When Sc on Cd's site in zinc-blende CdTe (space group F-43m) is calculated with r2SCAN+rVV10, the Q_Bader(Sc), q = +1 is 1.70 e.